[r²SCAN+D3(BJ)-ATM] Ga4SeS3 (space group C2/m), 2D form, number of layers: 1: hole mass (harmonic mean over directions) = 3.267 m_e